Calculated properties

An O atom (bonded to 2 In and 1 Zn; 3.38 Å from the defect) at an O vacancy (charge 0; the missing O was bonded to 1 In, 1 Ga and 1 Zn; nearest metals In at 1.8 Å, Zn at 1.9 Å, Ga at 2.3 Å, In at 2.9 Å and In at 3.5 Å) in glassy InGaZnO4 was studied in DFT-r2SCAN (remark: not checked against measurements; a learned potential made the glass; with the core hole its sign may differ), where its initial-state oxygen 1s core-electron binding energy minus its mean value in the film without defects equals -0.46 eV and its change in the atom's initial-state O 1s binding energy on introducing the defect equals 0.06 eV.